First-principles data

Na9SbP2 [Immm]
functional: PET-MAD-S 1.6 (machine-learned potential)
G_VRH: 15.82 GPa
Hill Young's modulus EH: 39.25 GPa
frequency of the highest optical mode at Γ in the computed cell: 245.4 1/cm
Poisson's ratio (Voigt–Reuss–Hill average): 0.240
isotropic aggregate VP: 4.380 km s⁻¹
polycrystalline transverse sound velocity: 2.560 km s⁻¹

vanadium monophosphide (VP), (10-10)-oriented film, about 8 Å thick
functional: PBE
average DOS within approximately ±0.2 eV of the Fermi level: 0.921 states/eV per atom

lanthanum yttriate (LaYO3) [P21/m, #11], (010) surface, 5.7 Å film
functional: LDA
calculated minimum direct band gap: 2.688 eV

Hf4CN [Cmmm, #65], vanadium incorporated on the Hf sublattice (next to 1 C and 2 N), 12.5% V
functional: r2SCAN
average DOS within approximately ±0.4 eV of the Fermi level: 0.423 states/eV per atom

TlAgSe [Pnma, #62], (010) surface, 9.2 Å film
functional: r2SCAN
average nearest-neighbor distance ⟨dNN⟩: 2.753 Å
film thickness (nucleus to nucleus): 7.450 Å
minimum atomic pair distance r_min: 2.495 Å

NiAs-type nickel monotelluride [P63/mmc, #194], (11-20) surface, 4.0 Å film
functional: PBEsol
average nearest-neighbor distance ⟨dNN⟩: 2.488 Å
film thickness (nucleus to nucleus): 2.493 Å
minimum atomic pair distance r_min: 2.488 Å

cubic Laves phase W2Hf, Hf(W)^× defect, 24-atom cell, Hf-rich
functional: r2SCAN
remark: doubtful: it includes the strain energy of another functional's geometry
ΔEf: 0.7 eV

AlVC2 [R3m]
functional: LDA
calculated minimum direct band gap: 1.429 eV